DFT results

orthorhombic copper telluride CuTe<sub>5</sub> (space group Cmmm)
functional: vdW-DF3-opt2
calculated band gap: 0.00 eV

monoclinic Ru<sub>4</sub>CoIr<sub>7</sub> intermetallic (space group C2)
functional: DFT-r2SCAN
density of states within about 0.4 eV of the Fermi level: 0.942 states/eV per atom